Computed values

AM05 gives CsK2NaAu2As2 (space group Pm) (remark: doubtful: it includes the strain energy of another functional's geometry) an energy of mixing ΔE_mix (reference states: K₃NaAu₂As₂ and Cs₃NaAu₂As₂, both in space group Pm) of 13.38 meV atom⁻¹.